DFT results

We ran ωB97M-V/SMD//B3LYP-D4 on the first reaction intermediate in the aqueous-phase scission of the Ge–O linkage of Ge(OH)–OGeOH (modelling GeO) by F⁻ (3 further explicit waters, etchant at 1 mol/L, associative path; at this point: adduct) and found that its Wiberg bond order (WBO) of the germanium–oxygen bond to the leaving group is 0.72, its IAO charge on the central Ge atom is 0.81 e and its IAO atomic charge on the departing O atom is -0.93 e.

We ran r2SCAN+rVV10 on a neutral Bi atom on Si's site in clean Si(001)-(2×1) surface, ε<sub>xx</sub> = ε<sub>yy</sub> = +3.0% (2.51 nm² supercell) (remark: this method missed its lab check; a bare dimer is flat rather than buckled in some state; a structure isn't fully relaxed; on this stretched face a flat dimer may be lower; the reference has a trapped carrier, so it depends on that one's depth) and found that its ΔE<sub>seg</sub> (L9 → L1, surface layer), <0 favourable is -2.01 eV.